Pd3Pb2Se2 (R-3m), r2SCAN structure
functional: HSE06 + Boltzmann transport with a constant mean free path
remark: the same calculation in r2SCAN missed its lab check; the mean Hall coefficient's sign depends on the scattering that is assumed
ordinary RH (B ∥ a, B → 0, 295 K): 8.27 ×10⁻¹⁰ m³/C
ordinary Hall resistivity per unit field ρH/B at 295 K for weak B along c (negative for electron-like conduction): 6.16 ×10⁻¹⁰ m³/C
ordinary ⟨RH⟩ (295 K, B → 0, orientation average): 7.57 ×10⁻¹⁰ m³/C

Pd2LuSi (Pnma), structure relaxed with r2SCAN, axes chosen so that a > b > c
functional: HSE06 + Boltzmann transport with a constant relaxation time
remark: the same calculation in r2SCAN missed its lab check on Hall coefficients for a constant mean free path; so anisotropic that a polycrystal's value can lie far from the mean
ordinary RH (B ∥ a, B → 0, 295 K): -10.5 ×10⁻¹⁰ m³/C
ordinary Hall coefficient R0 at 295 K in a weak field parallel to b (negative for electron-like carriers): -5.71 ×10⁻¹⁰ m³/C
ordinary Hall resistivity per unit field ρH/B at 295 K for weak B along c (negative for electron-like conduction): -5.66 ×10⁻¹⁰ m³/C
ordinary ⟨RH⟩ (295 K, B → 0, orientation average): -7.30 ×10⁻¹⁰ m³/C

zirconium(I) chloride (R-3m)
functional: r2SCAN + Boltzmann transport with electron-phonon scattering
remark: this method missed its lab check on Hall coefficients for a constant mean free path; without dispersion, so weakly bound layers or chains may lie too far apart; the lattice has imaginary phonons at 295 K in one or more functionals; so anisotropic that a polycrystal's value can lie far from the mean; numerically unsure, as it hardly conducts in one direction; the functionals disagree on the Hall coefficient's sign
ordinary RH (B ∥ a, B → 0, 295 K): -51.8 ×10⁻¹⁰ m³/C
ordinary Hall resistivity per unit field ρH/B at 295 K for weak B along c (negative for electron-like conduction): 114 ×10⁻¹⁰ m³/C
ordinary ⟨RH⟩ (295 K, B → 0, orientation average): 3.36 ×10⁻¹⁰ m³/C

CaAuIn2 (Cmcm), r2SCAN structure, axes a < c < b
functional: LAK + Boltzmann transport with a constant mean free path
remark: the same calculation in r2SCAN missed its lab check
ordinary RH (B ∥ a, B → 0, 295 K): 0.159 ×10⁻¹⁰ m³/C
ordinary Hall coefficient R0 at 295 K in a weak field parallel to b (negative for electron-like carriers): 2.52 ×10⁻¹⁰ m³/C
ordinary Hall resistivity per unit field ρH/B at 295 K for weak B along c (negative for electron-like conduction): 2.03 ×10⁻¹⁰ m³/C
ordinary ⟨RH⟩ (295 K, B → 0, orientation average): 1.57 ×10⁻¹⁰ m³/C

InCu2La2 (P4/mbm), r²SCAN geometry
functional: LAK + Boltzmann transport with a constant relaxation time
remark: the same calculation in r2SCAN missed its lab check on Hall coefficients for a constant mean free path; the mean Hall coefficient's sign depends on the scattering that is assumed
ordinary RH (B ∥ a, B → 0, 295 K): -1.45 ×10⁻¹⁰ m³/C
ordinary Hall resistivity per unit field ρH/B at 295 K for weak B along c (negative for electron-like conduction): -0.791 ×10⁻¹⁰ m³/C
ordinary ⟨RH⟩ (295 K, B → 0, orientation average): -1.23 ×10⁻¹⁰ m³/C

Sn7Ir5 (I4mm), r²SCAN geometry
functional: r2SCAN + Boltzmann transport with a constant relaxation time
remark: this method missed its lab check on Hall coefficients for a constant mean free path
ordinary RH (B ∥ a, B → 0, 295 K): 9.84 ×10⁻¹⁰ m³/C
ordinary Hall resistivity per unit field ρH/B at 295 K for weak B along c (negative for electron-like conduction): 10.7 ×10⁻¹⁰ m³/C
ordinary ⟨RH⟩ (295 K, B → 0, orientation average): 10.1 ×10⁻¹⁰ m³/C

BaNiO3-type barium zirconium selenide, r²SCAN geometry
functional: PBEsol + Boltzmann transport with a constant mean free path
remark: the same calculation in r2SCAN missed its lab check; without dispersion, so weakly bound layers or chains may lie too far apart; its Fermi surface is small, so slight doping could change this greatly; it has a gap, or nearly one, in some functional, so may be no metal; the mean Hall coefficient's sign depends on the scattering that is assumed; may not be converged
ordinary RH (B ∥ a, B → 0, 295 K): -115 ×10⁻¹⁰ m³/C
ordinary Hall resistivity per unit field ρH/B at 295 K for weak B along c (negative for electron-like conduction): 191 ×10⁻¹⁰ m³/C
ordinary ⟨RH⟩ (295 K, B → 0, orientation average): -12.8 ×10⁻¹⁰ m³/C

1T-nickel ditelluride (P-3m1), r²SCAN geometry
functional: r2SCAN + Boltzmann transport with a constant relaxation time
remark: this method missed its lab check on Hall coefficients for a constant mean free path; without dispersion, so weakly bound layers or chains may lie too far apart; a component's sign depends on the scattering that is assumed
ordinary RH (B ∥ a, B → 0, 295 K): -1.12 ×10⁻¹⁰ m³/C
ordinary Hall resistivity per unit field ρH/B at 295 K for weak B along c (negative for electron-like conduction): -2.05 ×10⁻¹⁰ m³/C
ordinary ⟨RH⟩ (295 K, B → 0, orientation average): -1.43 ×10⁻¹⁰ m³/C

HfSb2 (Pnnm), r2SCAN structure, axes c < a < b
functional: PBEsol + Boltzmann transport with a constant relaxation time
remark: the same calculation in r2SCAN missed its lab check on Hall coefficients for a constant mean free path; the mean Hall coefficient's sign depends on the scattering that is assumed; so anisotropic that a polycrystal's value can lie far from the mean
ordinary RH (B ∥ a, B → 0, 295 K): -9.19 ×10⁻¹⁰ m³/C
ordinary Hall coefficient R0 at 295 K in a weak field parallel to b (negative for electron-like carriers): -18.8 ×10⁻¹⁰ m³/C
ordinary Hall resistivity per unit field ρH/B at 295 K for weak B along c (negative for electron-like conduction): -49.9 ×10⁻¹⁰ m³/C
ordinary ⟨RH⟩ (295 K, B → 0, orientation average): -26.0 ×10⁻¹⁰ m³/C

CsCl-type AuSc, r²SCAN geometry
functional: r2SCAN + SOC + Boltzmann transport with a constant relaxation time
remark: the same calculation in r2SCAN missed its lab check on Hall coefficients for a constant mean free path; the lattice has imaginary phonons at 295 K in one or more functionals
normal Hall coefficient at 295 K (low field, negative for n-type conduction): 0.510 ×10⁻¹⁰ m³/C

D022 Ni3Ta, r²SCAN geometry
functional: HSE06 + Boltzmann transport with a constant relaxation time
remark: the same calculation in r2SCAN missed its lab check on Hall coefficients for a constant mean free path
ordinary RH (B ∥ a, B → 0, 295 K): 1.35 ×10⁻¹⁰ m³/C
ordinary Hall resistivity per unit field ρH/B at 295 K for weak B along c (negative for electron-like conduction): 2.19 ×10⁻¹⁰ m³/C
ordinary ⟨RH⟩ (295 K, B → 0, orientation average): 1.63 ×10⁻¹⁰ m³/C

fluorite-type Sn2Pt, r²SCAN geometry
functional: r2SCAN + Boltzmann transport with a constant relaxation time
remark: this method missed its lab check on Hall coefficients for a constant mean free path; the mean Hall coefficient's sign depends on the scattering that is assumed
normal Hall coefficient at 295 K (low field, negative for n-type conduction): 0.950 ×10⁻¹⁰ m³/C

Pd2CaGe2 (I4/mmm), r²SCAN geometry
functional: HSE06 + Boltzmann transport with a constant relaxation time
remark: the same calculation in r2SCAN missed its lab check on Hall coefficients for a constant mean free path
ordinary RH (B ∥ a, B → 0, 295 K): 1.50 ×10⁻¹⁰ m³/C
ordinary Hall resistivity per unit field ρH/B at 295 K for weak B along c (negative for electron-like conduction): 0.449 ×10⁻¹⁰ m³/C
ordinary ⟨RH⟩ (295 K, B → 0, orientation average): 1.15 ×10⁻¹⁰ m³/C

NP-SnPdLa, geometry optimized at the r²SCAN level, axis convention b < a < c
functional: PBEsol + Boltzmann transport with a constant mean free path
remark: the same calculation in r2SCAN missed its lab check
ordinary RH (B ∥ a, B → 0, 295 K): 4.33 ×10⁻¹⁰ m³/C
ordinary Hall coefficient R0 at 295 K in a weak field parallel to b (negative for electron-like carriers): -3.47 ×10⁻¹⁰ m³/C
ordinary Hall resistivity per unit field ρH/B at 295 K for weak B along c (negative for electron-like conduction): 3.07 ×10⁻¹⁰ m³/C
ordinary ⟨RH⟩ (295 K, B → 0, orientation average): 1.31 ×10⁻¹⁰ m³/C

Rh3YSi2 (Imma), r2SCAN-relaxed structure, c < a < b
functional: LAK + Boltzmann transport with a constant mean free path
remark: the same calculation in r2SCAN missed its lab check; a component's sign depends on the scattering that is assumed; so anisotropic that a polycrystal's value can lie far from the mean
ordinary RH (B ∥ a, B → 0, 295 K): -3.14 ×10⁻¹⁰ m³/C
ordinary Hall coefficient R0 at 295 K in a weak field parallel to b (negative for electron-like carriers): 25.5 ×10⁻¹⁰ m³/C
ordinary Hall resistivity per unit field ρH/B at 295 K for weak B along c (negative for electron-like conduction): 30.2 ×10⁻¹⁰ m³/C
ordinary ⟨RH⟩ (295 K, B → 0, orientation average): 17.5 ×10⁻¹⁰ m³/C

Ba2NiSi3 (P-62m), r2SCAN structure
functional: HSE06 + Boltzmann transport with a constant mean free path
remark: the same calculation in r2SCAN missed its lab check; the mean Hall coefficient's sign depends on the scattering that is assumed; so anisotropic that a polycrystal's value can lie far from the mean
ordinary RH (B ∥ a, B → 0, 295 K): -2.82 ×10⁻¹⁰ m³/C
ordinary Hall resistivity per unit field ρH/B at 295 K for weak B along c (negative for electron-like conduction): -33.5 ×10⁻¹⁰ m³/C
ordinary ⟨RH⟩ (295 K, B → 0, orientation average): -13.1 ×10⁻¹⁰ m³/C